Computed values

Compound & Symmetry & System & Theory & Result & experiment \\
\hline
rhombohedral GeSe & - & - & r2SCAN+rVV10 & m_h* (harmonic average over directions) 0.138 m_e & - \\
Hf4S5Se3 & Cm & - & vdW-DF-cx & calculated min. direct gap 0.798 eV & - \\
zinc-blende CdSe & F-43m & - & DFT (LDA) & B_0 56 GPa & CdSe (P63mc): bulk modulus = 53 GPa \\
ordered Hf0.25Ti0.75Si2 & #21 & titanium-site magnesium (site 2 of 2), 1 of 6 replaced & DFT (LDA) & unit cell dimension a 8.266 Å; b-axis lattice constant 8.628 Å; lattice parameter c 4.800 Å; average of the 10 shortest interatomic distances from the doping site 2.787 Å; ΔV_atom/V_atom 1.733 % & - \\